Computed values

| crystal | space group | case | theory | remark | result |
|---|---|---|---|---|---|
| trigonal nickel manganese selenide (NiMnSe2) | P-3m1, #164 | at 600 K | DFT (r2SCAN) | - | 50% thermal conductivity accumulation frequency 84 1/cm; 90% thermal conductivity accumulation frequency 150 1/cm |
| TlIn5S6 | P21/m | - | r2SCAN+rVV10 | without LO-TO splitting | highest phonon wavenumber at q = 0 (without LO–TO splitting) 330 1/cm |
| rhombohedral FeAl(BO3)2 | R-3, #148 | - | hybrid DFT (HSE06) | - | electronic part of the relative permittivity (εel) 3.64; refraction index 1.91; double refraction 0.089; normal-incidence reflectivity from ε∞ 0.098; αel 9.46 Å³ per formula unit |
| cubic silver copper chromium selenide (AgCuCr4Se8) | F-43m, #216 | at 600 K | DFT (r2SCAN) | - | 50% thermal conductivity accumulation frequency 34 1/cm; 90% thermal conductivity accumulation frequency 105 1/cm |
| Ca5Se4S | Immm | - | r2SCAN+rVV10 | - | rms atomic displacement of calcium per Cartesian direction at 0 K 0.051 angstrom; rms atomic displacement of selenium per Cartesian direction at 0 K 0.042 angstrom; rms atomic displacement of sulfur per Cartesian direction at 0 K 0.053 angstrom |
| monoclinic SiO2 | P21/c, #14 | hole transport | HSE06 + SOC | - | S at carrier concentration 1e+18 cm⁻³ and T = 300 K 645 μV K⁻¹; S at carrier concentration 1e+19 cm⁻³ and T = 300 K 447 μV K⁻¹; S at carrier concentration 1e+20 cm⁻³ and T = 300 K 256 μV K⁻¹; S at carrier concentration 1e+21 cm⁻³ and T = 300 K 112 μV K⁻¹ |
| tetragonal silver magnesium tin sulfide (Ag2MgSnS4) | P-42m, #111 | at 300 K | DFT (r2SCAN) | - | κL along a in a single 100 nm grain 1.1 W/mK; lattice thermal conductivity κL of an individual 100 nm crystallite along the b axis 1.1 W/mK; c-axis lattice thermal conductivity of a single 100 nm grain 0.62 W/mK |
| Sr4Bi6O19 | I23 | - | HSE06 + SOC | - | 900 K thermoelectric power (TEP) without doping -836 μV K⁻¹ |